Simulation summary

| formula | symmetry | case | functional | result |
|---|---|---|---|---|
| Ti2Mo5 | C2/m | (001) surface, 13.9 Å film | DFT (PBEsol) | surface energy 3.4 J/m2 |
| WMoTe4 | P-6m2, no. 187 | molybdenum-site aluminum, sublattice concentration 1/4 | HSE06 hybrid DFT | calculated HOMO-LUMO energy gap ΔE_HL 0.000 eV; highest spin moment of any atom 0.295 μB |
| Hf3ZrO8 | P1, no. 1 | - | AM05 | calculated band gap 3.9 eV |
| TiSi2 | - | film with its surfaces parallel to the (001) planes, with a thickness of about 7 Å | DFT (PBE) | N(E) within ~0.2 eV of E_F 0.453 states/eV per atom |